According to r2SCAN with HSE06's shift, amorphous germanium-phosphorus-selenium-sulfur (23 at.% Ge, 7 at.% P, 39 at.% Se and 31 at.% S) (remark: a learned potential made the glass; this method failed a lab check: Tauc gap, between like materials) has a calculated Tauc gap of 1.97 eV.
According to r2SCAN with HSE06's shift, amorphous Si63B37 oxynitride with 52% N (remark: a learned potential made the glass) has a calculated Tauc gap of 4.96 eV and a refractive index at 633 nm of 1.727.
According to r2SCAN with HSE06's shift, a-Hf24.5Zr6.1Al3.6Si1.8O51.1N12.8 (remark: a learned potential made the glass) has a calculated Tauc gap of 4.05 eV and a refractive index at 633 nm of 2.194.
At the r2SCAN with HSE06's shift level, a-Al18.2Hf18.2O63.6 (remark: a learned potential made the glass) shows a calculated Tauc gap of 5.72 eV and a refractive index at 633 nm of 1.912.
At the r2SCAN with HSE06's shift level, amorphous germanium-antimony-selenium (14 at.% Ge, 33 at.% Sb and 53 at.% Se) (remark: a learned potential made the glass; this method failed a lab check: Tauc gap, between like materials) shows a calculated Tauc gap of 1.05 eV.
According to r2SCAN with HSE06's shift, a-Al26Ti11.7O62.3 (remark: a learned potential made the glass) has a calculated Tauc gap of 4.22 eV and a refractive index at 633 nm of 1.939.
According to r2SCAN with HSE06's shift, a-Ge17.1Ta14O69 (remark: a learned potential made the glass) has a calculated Tauc gap of 4.91 eV and a refractive index at 633 nm of 1.924.
At the r2SCAN with HSE06's shift level, a-Si0.73B0.27O1.865 (remark: a learned potential made the glass) shows a calculated Tauc gap of 8.10 eV and a refractive index at 633 nm of 1.458.
According to r2SCAN with HSE06's shift, amorphous Ge40Sb12Se48 (remark: a learned potential made the glass; this method failed a lab check: Tauc gap, between like materials) has a calculated Tauc gap of 0.880 eV.
According to r2SCAN with HSE06's shift, a-Hf20.1Sc15.8O64 (remark: a learned potential made the glass) has a calculated Tauc gap of 5.35 eV and a refractive index at 633 nm of 2.098.
According to r2SCAN with HSE06's shift, a-Hf29.5Nb3.3O67.2 (remark: a learned potential made the glass) has a calculated Tauc gap of 4.48 eV and a refractive index at 633 nm of 2.141.
At the r2SCAN with HSE06's shift level, amorphous germanium-silicon-tellurium (33 at.% Ge, 34 at.% Si and 33 at.% Te) (remark: a learned potential made the glass; this method failed a lab check: Tauc gap, between like materials) shows a calculated Tauc gap of 0.655 eV.